DFT results

compound	space group	functional	remark	result
bismuth zinc oxyborate	Pba2, No. 32	r²SCAN	signs depend on the cell's orientation	electro-optic coefficient r$_{23}$ 1.52 pm/V; electro-optic coefficient r$_{33}$ 1.39 pm/V; electro-optic coefficient r$_{51}$ 1.34 pm/V; electro-optic coefficient r$_{13}$ 0.80 pm/V; electro-optic coefficient r$_{42}$ 0.50 pm/V
CrCu$_2$S$_4$	I-42m, No. 121	r²SCAN and r²SCAN+rVV10	signs depend on the cell's orientation	electro-optic coefficient r$_{41}$ -5.41 pm/V; electro-optic coefficient r$_{63}$ -3.91 pm/V
alpha-quartz silica	-	r²SCAN	signs depend on the cell's orientation	electro-optic coefficient r$_{11}$ -0.28 pm/V; electro-optic coefficient r$_{41}$ -0.07 pm/V
Ag$_2$S$_3$SeSiSr	P1, No. 1	r²SCAN	signs depend on the cell's orientation	electro-optic coefficient r$_{62}$ -1.26 pm/V; electro-optic coefficient r$_{23}$ 0.96 pm/V; electro-optic coefficient r$_{31}$ -0.94 pm/V; electro-optic coefficient r$_{63}$ -0.64 pm/V; electro-optic coefficient r$_{33}$ -0.52 pm/V; electro-optic coefficient r$_{42}$ -0.50 pm/V
huntite (C$_4$CaMg$_3$O$_{12}$)	-	r²SCAN	signs depend on the cell's orientation	electro-optic coefficient r$_{11}$ -1.50 pm/V; electro-optic coefficient r$_{41}$ 0.77 pm/V
strontium zinc oxysulfide	P6$_3$mc, No. 186	r²SCAN	signs depend on the cell's orientation	electro-optic coefficient r$_{33}$ 2.99 pm/V; electro-optic coefficient r$_{13}$ 0.30 pm/V; electro-optic coefficient r$_{51}$ 0.14 pm/V
SSe$_2$	C2, No. 5	r²SCAN and r²SCAN+rVV10	signs depend on the cell's orientation	electro-optic coefficient r$_{52}$ 0.74 pm/V; electro-optic coefficient r$_{41}$ 0.74 pm/V
AgSe$_2$Y	P2$_1$2$_1$2$_1$, No. 19	r²SCAN	signs depend on the cell's orientation	electro-optic coefficient r$_{63}$ 1.47 pm/V; electro-optic coefficient r$_{41}$ 1.42 pm/V; electro-optic coefficient r$_{52}$ 1.17 pm/V
CuInSe$_4$Si	I-4, No. 82	r²SCAN and r²SCAN+rVV10	signs depend on the cell's orientation	electro-optic coefficient r$_{51}$ -3.33 pm/V; electro-optic coefficient r$_{41}$ -3.27 pm/V; electro-optic coefficient r$_{13}$ -3.13 pm/V; electro-optic coefficient r$_{63}$ -2.97 pm/V
Mg$_2$SSe$_2$Zn	Cmc2$_1$, No. 36	r²SCAN	signs depend on the cell's orientation	electro-optic coefficient r$_{42}$ -0.27 pm/V; electro-optic coefficient r$_{23}$ -0.26 pm/V; electro-optic coefficient r$_{13}$ -0.22 pm/V; electro-optic coefficient r$_{51}$ -0.20 pm/V; electro-optic coefficient r$_{33}$ -0.05 pm/V
Lu3Y13O24	P1	r²SCAN	signs depend on the cell's orientation	electro-optic coefficient r$_{11}$ 0.08 pm/V; electro-optic coefficient r$_{23}$ 0.05 pm/V; electro-optic coefficient r$_{43}$ -0.05 pm/V; electro-optic coefficient r$_{32}$ -0.05 pm/V; electro-optic coefficient r$_{33}$ 0.04 pm/V; electro-optic coefficient r$_{62}$ -0.02 pm/V
O$_5$Sc$_2$Zn$_2$	R3m, No. 160	r²SCAN	signs depend on the cell's orientation	electro-optic coefficient r$_{22}$ 1.30 pm/V; electro-optic coefficient r$_{33}$ 0.48 pm/V; electro-optic coefficient r$_{51}$ -0.14 pm/V; electro-optic coefficient r$_{13}$ -0.12 pm/V